Simulation summary

According to PBEsol, the (001) surface of Ag5Al6 (space group C2/m) (13.3 Å film) has a surface energy of 1.2 J/m².